Computed values

## MgInSi (P2₁/m)
r2SCAN results
maximum ρλ over the transport axes: 62.0 ×10⁻¹⁶ Ω m²